Computed values

compound & space group & case & functional & remark & ²⁹Si principal hyperfine coupling constant (smallest in magnitude) [MHz] & intermediate-magnitude principal value of the ²⁹Si hyperfine tensor [MHz] & largest-magnitude principal component of A(²⁹Si) [MHz] \\
\hline
4H-SiC & P6_3mc & Os dopant on a Si site (Os_Si), 4H polytype, charge +2, spin 1, on the quasi-cubic site of Si, about C3v symmetry, nucleus: Si with 4 C at 1.86 to 1.94 Å, 3.11 Å from the atom with the most spin, mean of 3 alike & HSE06 & the isotropic part lacks core polarization & -16.6 & -17.0 & -25.7 \\
Si & - & Bi–vacancy pair (V_Si–Bi_Si), charge 0, spin 1/2, about Cs symmetry, nucleus: Si with 4 Si at 2.36 Å, 3.84 Å from the atom with the most spin, mean of 2 alike & HSE06 & the ground state is unsure; may be spin-contaminated; the isotropic part lacks core polarization & -19.9 & -20.7 & -33.4 \\